{"compound": "an interstitial O2 molecule in amorphous Ga-Zn oxide (Ga:Zn = 2:1)", "system": "at a site beside a void where it rests at charge 0 as a triplet O2 molecule, with O bonded to no metal, and O bonded to Zn at 2.49 Å", "method": "r²SCAN", "remark": "a learned potential made the glass; not checked against measurements, and a related check on crystals missed; one site in one model", "transition level (2-/0) below E_c [eV]": 1.25, "acceptor level (-/0) below E_c [eV]": 1.34, "double acceptor level (2-/-) below E_c [eV]": 1.16}
{"compound": "Cl-covered Ge(001)-2×1", "system": "reaction H2(g) + Cl* → H* + HCl(g) (exchange with a surface group; the two bonds swap partners) at a surface Ge atom, 2.56 nm² cell", "method": "ωB97M-V//r²SCAN+rVV10", "remark": "not checked against measurements", "E_a (relative to the adsorbed state) [eV]": 1.77, "apparent activation energy (TS relative to the separated reactants) [eV]": 1.73, "reverse barrier from the adsorbed products [eV]": 1.42}
{"compound": "amorphous mixed oxide of indium, gallium and zinc in the atomic proportions 3:1:1", "system": "In atom (with a share of the trapped electrons; neighbours O at 2.10, 2.16, 2.27 and 2.47 Å; nearest metal Zn at 2.61 Å; 3.24 Å from the defect) at interstitial H (charge -1; as a hydroxyl; nearest metals In at 2.7 Å, In at 2.8 Å, In at 2.9 Å, In at 3.0 Å and Zn at 3.1 Å)", "method": "r²SCAN ΔSCF", "remark": "not checked against measurements; a learned potential made the glass; metals trap two of the electrons, and in HSE06 such forms are almost never as stable as charge +1; includes a lasting rearrangement of the glass; without the cell's charged background, about 0.2 eV higher per unit of positive charge", "core-electron binding energy shift ΔCEBE of In 3d from the In mean in the defect-free film [eV]": -0.43}
{"compound": "RhH(CO)3 adsorbed on Rh(111)", "method": "rev-vdW-DF2", "shortest Rh-Rh bond length at the adsorbate/surface interface [Å]": 2.62, "nearest-neighbour C_ads–Rh_surf distance [Å]": 1.98, "nearest-neighbour H_ads–Rh_surf distance [Å]": 1.81, "maximum Rh-C bond length within the adsorbate [Å]": 2.02, "maximum C-O bond length within the adsorbate [Å]": 1.23, "d_Rh–O of the adsorbed species [Å]": 2.28}
{"compound": "bare Si0.5Ge0.5(100), with buckled dimers (p(2×2))", "system": "recoil ejection of Si from the surface, kick 50° from the outward normal at a random open azimuth to the Si atom, which has 3 Si-Ge bonds to the surface and lies 0.88 Å below the highest atom, 1.22 nm² cell at 0 K, one trajectory after a recoil of 7.029 eV", "method": "r²SCAN molecular dynamics", "silicon height increase Δh at 12.16 fs [Å]": 0.54, "silicon height increase Δh at 22.95 fs [Å]": 1.03, "silicon height increase Δh at 34.53 fs [Å]": 1.55, "silicon height increase Δh at 47.98 fs [Å]": 2.06, "silicon height increase Δh at 64.67 fs [Å]": 2.54, "silicon height increase Δh at 87.41 fs [Å]": 3.03}
{"compound": "gas-phase reaction BH2Br → BBr + H2", "method": "ωB97M-V//PBE0-D3(BJ)", "remark": "not checked against measurements", "Δ_rH(298 K) [kJ mol⁻¹]": 275.2}
{"compound": "amorphous organosilicate dielectric (SiCOH) averaging 0.67 methyl groups per silicon atom (simulated as Si27C18O45H54)", "system": "reaction Si-CH3 + H2S → Si-SH + CH4 of one molecule with one Si-CH3 bond, site selected as typical, Si–C distance 1.84 Å, first shell of 3 O and 1 C for the attacked Si, 3 H and 1 Si for the leaving C, Si–C–neighbor angles 111°, 111°, 111°", "method": "r²SCAN on r²SCAN+rVV10 geometries", "remark": "not checked against measurements; the glass is a bond-switching model", "pre-reaction complex (PRC) formation energy from the free gas molecule and the empty glass host [eV]": 0.16}
{"compound": "antipolar orthorhombic (Pbca) HfO2 with Al on 6.25% of the cation sites and compensating vacancies on 1.56% of the O sites", "system": "clamped to the polar phase's (111) plane at -2% biaxial strain, in its own lowest orientation, one quasi-random Hf30Al2O63 cell", "method": "PBEsol", "remark": "not checked against measurements; the polar phase is strongly distorted", "total energy relative to the ferroelectric orthorhombic (Pca2_1) film [meV per formula unit]": 0.4}
{"compound": "O diffusion toward the bulk at the Si-terminated CoSi2(111) surface", "system": "4.0 O/nm² adlayer (2/cell), weakest-bound atom, subsurface ≤ 2.58 Å deep → 2.58–5.16 Å deep, most stable site of each range, rest on the surface", "method": "rev-vdW-DF2", "remark": "not checked against measurements; the thin clean slab is slightly more stable with its upper planes slid", "frequency factor at 300 °C [s⁻¹]": 6e+12}
{"compound": "RuAl", "space_group": "No. 221", "system": "single Al self-diffusion hop by the vacancy mechanism, jump distance 2.98 Å, fractional displacement (1, 0, 0)", "method": "PBEsol + a wind-force scattering model", "remark": "the same calculation in r2SCAN missed its lab check; not relaxed in its magnetic state; its sign is often wrong in transition metals", "electron-wind coefficient K = Z*_wind ρ for current along the jump (negative for a push along the electron flow) [uOhm cm]": 103}
{"compound": "ion-pair production in the gas phase (e + TaOI2 → TaI2⁺ + O⁻ + e)", "method": "CCSD(T)//ωB97X-D3(BJ)", "remark": "not checked against measurements", "thermochemical reaction threshold ΔE(0 K) [eV]": 14.18}
{"compound": "acac(ads) + N2H4(ads) → Hacac(ads) + NH2NH(ads) on Ru(0001)", "system": "Hacac: acetylacetone (enol), acac: acetylacetonate", "method": "harmonic transition-state theory on r²SCAN+rVV10//rev-vdW-DF2", "remark": "the same calculation in rev-vdW-DF2 missed its lab check on barriers; close to its periodic image, so may depend on the cell's size; a lower minimum lies just before the saddle", "log10 of the forward rate constant in site⁻¹ s⁻¹ at 200 °C and unit coverages": 11.1, "log10 of the forward rate constant in site⁻¹ s⁻¹ at 300 °C and unit coverages": 11.3, "log10 of the forward rate constant in site⁻¹ s⁻¹ at 400 °C and unit coverages": 11.4}
{"compound": "O-covered Ir(111) (0.25 ML, fcc sites, 2×2)", "system": "F atom (bonded to Ir of the surface) of intact adsorbed ClF3, 0.98 nm⁻² coverage", "method": "r²SCAN on r²SCAN+rVV10 geometries", "remark": "partly dissociated, with a bond stretched by over 18%; at best metastable, as a reacted form is lower", "ground-state partial charge on F from Bader analysis [e]": -0.57, "Bader charge of F with the core hole (hole charge included) [e]": -0.01, "core-hole-induced increase in the adsorbate's Bader electron count (overestimates CT)": 0.59}
{"compound": "substrate-free Hf0.5Zr0.5O2 film 6 cation layers thick, cut parallel to the (010) plane of the monoclinic P21/c crystal", "system": "alternate-plane Hf/Zr ordering, ε_biaxial = +1.5%, bare surfaces", "method": "r²SCAN+rVV10", "remark": "not checked against measurements", "average bond distance in metal layer 1 counting inward from the surface (mean of top and bottom) [Å]": 2.098, "average bond distance in metal layer 2 counting inward from the surface (mean of top and bottom) [Å]": 2.149, "average bond distance in metal layer 3 counting inward from the surface (mean of top and bottom) [Å]": 2.137}
{"compound": "gas-phase protolysis Rh(C2H4)2Cp + HI → Rh(C2H4)2I + CpH", "method": "ωB97M-V//ωB97X-D3(BJ)", "remark": "this method missed its lab check on activation energies", "ΔH‡(298 K) relative to separated reactants on the singlet surface [kJ mol⁻¹]": 70.8}
{"compound": "cubic BAs", "space_group": "F-43m", "system": "interstitial Al, in the growth that favours it most, with chemical potentials relative to the elements of -1.25 eV for Al", "method": "r²SCAN with HSE06 band edges", "remark": "a lower state may be missing; not checked against measurements", "ΔE_f(q = +2) with the Fermi energy at the VBM [eV]": 6.03, "ΔE_f(q = +1) with the Fermi energy at the VBM [eV]": 6.98, "formation energy with the Fermi level at midgap [eV]": 7.86}
{"compound": "clean Cu(111) surface", "system": "C atom (bonded to H, O and C) of intact adsorbed MeCHO, 1.14 nm⁻² coverage", "method": "RPBE ΔSCF on r²SCAN+rVV10 geometries", "binding energy E_b of the carbon 1s level with respect to the Fermi energy after calibration to one experimental line [eV]": 285.68}
{"compound": "nitrided SiO2 on the (0001) and (000-1) faces of 4H-SiC", "system": "Si atom (bonded to 5 O at 1.65 to 1.74 Å; bonded to the added O; 1.9 Å into the amorphous SiO2 from the interface at the C face (000-1) of 4H-SiC) at interstitial O (charge -2; 0.6 Å into the amorphous SiO2 from the interface at the C face (000-1) of 4H-SiC) in a stack", "method": "HSE06", "remark": "one small model of the interface; a lower structure may be missing", "ground-state intrinsic atomic orbital charge q_IAO of Si [e]": 1.74}
{"compound": "NH2 on Si(100)-(2×1) with each dimer atom capped by a single H", "system": "undissociated, 0.85 molecules/nm²", "method": "r²SCAN+rVV10", "remark": "at best metastable, as a reacted form is lower in r2SCAN+rVV10; a bond of the surface opens", "shortest interfacial N-Si bond, adsorbate N to substrate Si [Å]": 1.73, "largest N-H bond length change, adsorbed minus free molecule [Å]": -0.016}
{"compound": "gas-phase reaction Ir(iPr-amd)(cod) + NH3 → Ir(NH2)(cod) + HiPr-amd", "system": "cod: 1,5-cyclooctadiene, iPr-amd: N,N'-diisopropylacetamidinato", "method": "transition-state theory on ωB97M(2)//PBE0-D3(BJ)", "remark": "not checked against measurements; the saddle lies below the separated products; a species has a lower, rearranged form; the barrier from the reactants' complex may be much higher", "common logarithm of the pseudo-unimolecular rate constant in s⁻¹ at 200 °C with the co-reactant at 100 Pa": -8.8, "common logarithm of the pseudo-unimolecular rate constant in s⁻¹ at 300 °C with the co-reactant at 100 Pa": -5.4, "common logarithm of the pseudo-unimolecular rate constant in s⁻¹ at 400 °C with the co-reactant at 100 Pa": -3.1}
{"compound": "amorphous SiO2 surface with an OH density of 4.1 nm⁻²", "system": "reaction [C4H9O3P]H* + HfCp(NMe2)3 → [C4H9O3P]Hf(C5H5)(NMe2)2* + HNMe2 (HfCp(NMe2)3 = (cyclopentadienyl)tris(dimethylamido)hafnium) at a full inhibitor layer of butylphosphonic acid (bound by BuPO3H2 + OH* → PC4H10O3* + H2O; 3.4 per nm²), less one molecule per cell,, simulation cell cross-section 1.45 nm²", "method": "r²SCAN+rVV10", "remark": "not checked against measurements; one patch of a glass that a learned potential made; the slab has a lower form", "ΔE_rxn (separated reactants → adsorbed products) [eV]": -1.81, "reaction energy including product desorption, relative to the separated reactants [eV]": -1.21}
{"compound": "β-Si3N4", "system": "Fe_i, S = 2 center with charge +2, pseudo-C_i symmetry", "method": "PBEsol on HSE06 geometries", "spin population summed over all Fe atoms [electrons]": 3.53, "spin population summed over all N atoms [electrons]": 0.45, "spin population summed over all Si atoms [electrons]": 0.02}
{"compound": "SiCl2CH3* -> SiClCH3* + Cl* on δ-Ni2Si(100) with Ni termination, in the b < a < c setting", "method": "rev-vdW-DF2", "stretched Si-Cl bond length in the TS geometry (bond breaking) [Å]": 2.99, "magnitude of the imaginary frequency at the transition state in the rigid-slab approximation [cm^-1]": 67, "transition-state net Bader charge of the adsorbate [e]": -0.15, "ZPE correction to the forward barrier [eV]": -0.01}
{"compound": "aqueous-phase Si-Si bond-breaking reaction of OH⁻ with the SiH-Si dimer of a nine-atom Si(100) cage saturated with hydrogen (a cluster model of silicon)", "system": "3 additional explicit water molecules, 1 M etchant, associative mechanism", "method": "LC-ωPBE-D3(BJ)/SMD//B3LYP-D4", "remark": "this method missed its lab check", "Gibbs free energy barrier at 25 °C (largest rise from the reactants or any preceding minimum) [kJ mol⁻¹]": 62.4, "log10 k (Eyring, per bond, k in s⁻¹, 25 °C, 1 M etchant)": 1.9}